Calculated properties

formula	case	method	remark	binding energy of the Ir 4f7/2 photoemission line (zero at the Fermi level, calibrated using one measured line) [eV]	ΔBE(Ir 4f7/2) vs. the substrate peak [eV]
Ir(111), with a quarter layer of O in fcc hollows (2×2)	surface Ir atom (bonded to 9 Ir, and to O of the adsorbate; 1.2 Å below the adsorbate-free surface's top heavy atom; one of 2 alike) beside reacted CF3COOH (split into C2F3O2 (on Ir) and H (on O)), coverage 0.98 per nm²	RPBE ΔSCF on r²SCAN+rVV10 geometries	its lab check passed, but had no case like this; other products may be lower	60.58	-0.22